LDA predicts that tetragonal Ti5In4Ga [#123] has an electronic density of states near the Fermi level (within about 0.2 eV) of 0.871 states/eV per atom.
LDA predicts that cubic SrMoS3 [#221] (at 1.5 GPa) has an electronic density of states near the Fermi level (within about 0.2 eV) of 0.483 states/eV per atom.
MVS gives rhombohedral Co4Ga3Pb [#166] an electronic density of states near the Fermi level (within about 0.2 eV) of 0.663 states/eV per atom.
HSE06 predicts that Ru3RhPt2 [P3m1] has an electronic density of states near the Fermi level (within about 0.2 eV) of 0.763 states/eV per atom.
LDA gives monoclinic ZrPd3Ge2Si2 [#6] an electronic density of states near the Fermi level (within about 0.2 eV) of 0.370 states/eV per atom.
LAK gives tetragonal TaPt6Sn [#123] an electronic density of states near the Fermi level (within about 0.2 eV) of 0.448 states/eV per atom.
optB88-vdW predicts that monoclinic CuCdAlO3 [#8] has an electronic density of states near the Fermi level (within about 0.2 eV) of 0.269 states/eV per atom.
OFR2 gives Rh4CuAl3 [Pmmm] (at 1.5 GPa) an electronic density of states near the Fermi level (within about 0.2 eV) of 0.424 states/eV per atom.
r²SCAN predicts that tetragonal Ti6MoFe [#139] (+1.5% uniaxial strain along [001]) has an electronic density of states near the Fermi level (within about 0.2 eV) of 1.223 states/eV per atom, an E_strain of 1.222 meV per atom and a uniaxial stress (+ tensile, − compressive) of 2.099 GPa.
HSE06 gives tetragonal SrNbPO2 [#123] an electronic density of states near the Fermi level (within about 0.2 eV) of 0.025 states/eV per atom.
LDA+SOC predicts that cubic CoCuP [#216] has an electronic density of states near the Fermi level (within about 0.2 eV) of 0.795 states/eV per atom.
rVV10 gives orthorhombic CTe2 [#64] (at 3 GPa) an electronic density of states near the Fermi level (within about 0.2 eV) of 0.133 states/eV per atom.
PBEsol+SOC gives tetragonal Pb2CaNSb [#123] an electronic density of states near the Fermi level (within about 0.2 eV) of 0.367 states/eV per atom.
MS0 gives orthorhombic TaTi3C2Ge2 [#25] an electronic density of states near the Fermi level (within about 0.2 eV) of 0.509 states/eV per atom.
r²SCAN predicts that V3WCN2 [Imm2] (+2.4% biaxial strain in the (010) plane) has an electronic density of states near the Fermi level (within about 0.2 eV) of 0.610 states/eV per atom and an avg. in-plane stress (+ = tension) of 15.54 GPa.
r2SCAN+rVV10 gives trigonal PdAuBi2 [#164] (at 2 GPa) an electronic density of states near the Fermi level (within about 0.2 eV) of 0.407 states/eV per atom and a mean Fermi velocity ⟨v_F⟩ of 7.817 10⁵ m/s.